DFT results

We ran r2SCAN on RhNiCu2 (No. 25) and found that its atomic volume is 12.0 Å3/atom.

We ran PET-OMat-S (machine-learned potential) on Y2WMo (P4mm) and found that its formation energy per atom is 0.19 eV per atom.